DFT results

Q: What does r²SCAN give for Fe2CoPd3 (P2/m)?
A: The density is 9.983 g/cm³, the mean distance to the nearest neighbour is 2.656 Å, the lattice constant a is 4.592 Å, the lattice constant b is 2.704 Å, the lattice constant c is 6.567 Å and the β of the conventional cell is 92.01 °.

Task: estimate the r²SCAN result for trigonal ordered Ba₀.₅Sr₀.₅LiP (P3̄m1, #164).
Answer: density 3.498 g/cm³, mean distance to the nearest neighbour 2.805 Å, lattice constant a 4.439 Å, lattice constant c 8.367 Å and mean distance from the Li site to its 3 nearest neighbours 2.564 Å

Task: estimate the r²SCAN result for tetragonal AuPtTaMg (I4̄m2, #119).
Answer: density 14.94 g/cm³, mean distance to the nearest neighbour 2.804 Å, lattice constant a 5.850 Å and lattice constant c 15.52 Å

Task: estimate the GGA-PBEsol result for tetragonal ZnAu₃Sc₄ (P4/mmm, #123).
Answer: density 9.309 g/cm³, mean distance to the nearest neighbour 2.884 Å, lattice constant a 3.347 Å, lattice constant c 13.32 Å and mean distance from the Au site to its 8 nearest neighbours 2.902 Å

Q: What does HSE give for tetragonal Be₄RbAs₃ (P4/mmm, #123)?
A: The density is 4.005 g/cm³, the mean distance to the nearest neighbour is 2.430 Å, the lattice constant a is 3.770 Å, the lattice constant c is 10.10 Å and the mean distance from the Rb site to its 20 nearest neighbours is 3.800 Å.

Q: What does HSE give for trigonal SrGe₂Te₃ (P3̄m1, #164)?
A: The density is 5.649 g/cm³, the mean distance to the nearest neighbour is 3.073 Å, the lattice constant a is 4.375 Å, the lattice constant c is 10.92 Å and the mean distance from the Ge site to its 6 nearest neighbours is 3.028 Å.

Task: estimate the r²SCAN result for orthorhombic Ni₅Nb₂Ta₂ (Immm, #71).
Answer: density 11.29 g/cm³, mean distance to the nearest neighbour 2.574 Å, lattice constant a 3.611 Å, lattice constant b 8.242 Å, lattice constant c 8.314 Å and mean distance from the Ni site to its 12 nearest neighbours 2.651 Å

Q: What does r2SCAN+rVV10 give for tetragonal SnTe₃ (P4/nmm, #129) (starting from the P21/m structure)?
A: The density is 6.580 g/cm³, the mean distance to the nearest neighbour is 3.083 Å, the lattice constant a is 4.407 Å, the lattice constant c is 13.03 Å and the shortest distance from Sn to another atom is 3.049 Å.